Computed values

Within r²SCAN+rVV10 on rev-vdW-DF2 geometries, an ordered monolayer of the carboxylic acid C12H24O3 (R-COOH → RCOO* + ½ H2, R = 11-hydroxyundecyl) on adsorbate-free Ag(111) surface (remark: not checked against measurements; a small difference, which magnifies errors) is found to have a differential reaction energy per molecule from 3.97 to 4.63 molecules/nm² (negative = favorable) of -1.2 eV and a differential reaction energy per molecule from 4.63 to 5.56 molecules/nm² (negative = favorable) of -2.2 eV.
Within r²SCAN+rVV10 on rev-vdW-DF2 geometries, an ordered monolayer of the phosphonic acid C4H11O3P (R-PO(OH)2 → RPO3* + H2, R = butyl) on bare Al(111) (remark: not checked against measurements; a thicker slab binds a little more weakly; a small difference, which magnifies errors) is found to have a differential reaction energy per molecule from 3.63 to 4.15 molecules/nm² (negative = favorable) of -3.6 eV.
Within r²SCAN+rVV10 on rev-vdW-DF2 geometries, an ordered monolayer of the sulfonic acid C12H26O3S (R-SO3H → RSO3* + H*, R = dodecyl, H* on a surface anion) on bare rutile SnO₂(110) (remark: not checked against measurements; sensitive to the slab's thickness; a small difference, which magnifies errors; at one density or more, not every molecule is bonded to the surface) is found to have a differential reaction energy per molecule from 3.11 to 4.66 molecules/nm² (negative = favorable) of -2.1 eV.
Within rev-vdW-DF2, an ordered monolayer of the phosphonic acid C12H24F3O3P (R-PO(OH)2 → RPO3H* + ½ H2, R = 12,12,12-trifluorododecyl) on bare RuAl(110) (remark: not checked against measurements; r2SCAN+rVV10's magnetism here may be an artefact; a small difference, which magnifies errors) is found to have a differential reaction energy per molecule from 3.19 to 3.99 molecules/nm² (negative = favorable) of -2.3 eV.
An ordered monolayer of the phosphonic acid C6H7O3P (R-PO(OH)2 → RPO3H* + ½ H2, R = phenyl) on uncoated θ-TaN(0001) whose outermost layer is Ta was studied in r²SCAN+rVV10 on rev-vdW-DF2 geometries (remark: not checked against measurements; the uncoated surface has a lower, rebuilt form; a small difference, which magnifies errors; at one density or more, not every molecule is bonded to the surface; at one density or more, a ring has leant over, and binds through its carbons; at one density or more, a proton has passed between the heads, so the equation gives their average form; at one density or more, a packing that reacted further is lower, so the layer may not last), where its differential reaction energy per molecule from 3.36 to 3.84 molecules/nm² (negative = favorable) equals -8.1 eV.
An ordered monolayer of the carboxylic acid C11H5F17O2 (R-COOH → RCOO* + ½ H2, R = 1H,1H,2H,2H-perfluorodecyl) on bare CoSi2(111), ending in a Si-Co-Si trilayer was studied in optB88-vdW on rev-vdW-DF2 geometries (remark: not checked against measurements; a small difference, which magnifies errors), where its differential reaction energy per molecule from 2.34 to 2.73 molecules/nm² (negative = favorable) equals -1.3 eV and its differential reaction energy per molecule from 2.73 to 3.28 molecules/nm² (negative = favorable) equals -3.3 eV.
An ordered monolayer of the thiol C6H6S (R-SH → RS* + ½ H2, R = phenyl) on adsorbate-free Cu(110) surface was studied in BEEF-vdW on rev-vdW-DF2 geometries (remark: not checked against measurements; without the metal adatoms that real thiolates bind; a thicker slab binds a little more weakly; a small difference, which magnifies errors; at one density or more, a ring has leant over, and binds through its carbons), where its differential reaction energy per molecule from 3.19 to 3.72 molecules/nm² (negative = favorable) equals -1.2 eV.
An ordered monolayer of the amine C8H19N (R-NH2 → RNH2*, R = octyl) on adsorbate-free Au(111) surface was studied in r²SCAN+rVV10 on rev-vdW-DF2 geometries (remark: not checked against measurements; without the herringbone reconstruction; a small difference, which magnifies errors; at one density or more, not every molecule is bonded to the surface), where its differential reaction energy per molecule from 3.92 to 4.58 molecules/nm² (negative = favorable) equals -0.3 eV and its differential reaction energy per molecule from 4.58 to 5.49 molecules/nm² (negative = favorable) equals -1.9 eV.